Computed values

## MoS2 in the monolayer limit, one impact of a neutral 50 eV Ar atom, 55° off-normal incidence, aimed along a line 1.18 Å from one top-layer S atom and 1.53 Å from another, substrate temperature 0 K, depths relative to the highest substrate atom, negative above it
r²SCAN molecular dynamics results
remark: one trajectory, not a mean
lattice kinetic energy of the slab at time 139.5 fs: 7.38 eV
lattice kinetic energy of the slab at time 679.6 fs: 6.69 eV